Task: estimate the RPBE on rescaled PBEsol geometries result for the step along [011] on the (100) surface of Ni (Fm-3m) (unreconstructed, one layer high, from the vicinal (7 -1 1) surface with terraces 8.6 Å wide) (remark: the same calculation in r2SCAN+rVV10 missed its lab check).
Answer: step formation energy E_step per unit cell along the step 159 meV and step line energy 63.2 meV/Å

Task: estimate the r²SCAN+rVV10 on rescaled PBEsol geometries result for the step running along [-12-10] that results from misorientation towards (0001) on the (10-11) surface of hexagonal Co (P6_3/mmc, hexagonal) ((30-34) vicinal slab, no reconstruction, step height 1 layer, terrace width 14.5 Å, short first interlayer spacing on the terrace, lowest-energy step-edge termination (PBEsol), minimum coordination number 7 at Co) (remark: this method missed its lab check; a single point with large forces left, so relaxing it would change the energy; depends on the convention for the terraces' area, here their perpendicular projection).
Answer: step formation energy E_step per unit cell along the step 243 meV and step line energy 98.6 meV/Å

Q: What does LDA on rescaled PBEsol geometries give for the step running along the [1-10] direction on the (110) facet of cubic Rh (Fm-3m, cubic) (non-reconstructed (5 5 -1) vicinal slab, 1 ML step height, 9.4 Å terrace width) (remark: the same calculation in r2SCAN+rVV10 missed its lab check; not converged with the slab's thickness or the k-mesh)?
A: The step formation energy E_step per unit cell along the step is -2 meV and the step line energy is -0.6 meV/Å.

Q: What does r²SCAN+rVV10 on rescaled PBEsol geometries give for the close-packed ledge of type B (triangular microfacet) on the (111) surface, Ti-terminated, of cubic TiN (Fm-3m, cubic) (unreconstructed monolayer-high step on vicinal (553) with 11.2 Å wide terraces, second most favorable edge termination in PBEsol at the midpoint of the chemical potential range, 2-fold Ti as its least coordinated atom, N-deficient by 0.33 atoms per step repeat compared with bulk plus terraces) (remark: this method missed its lab check; run without spin, though a magnetic state lies lower; the unreconstructed terrace may be unstable against steps)?
A: The step energy per repeat unit at the midpoint of the pure-element chemical potential limits is 873 meV, the E_step per unit length (μ midway between the pure-element limits) is 291.6 meV/Å, the step energy per repeat unit under Ti-rich conditions (Δμ_Ti = 0 relative to elemental Ti) is 191 meV and the step energy per repeat unit under N-rich conditions (Δμ_N = 0 relative to elemental N) is 1555 meV.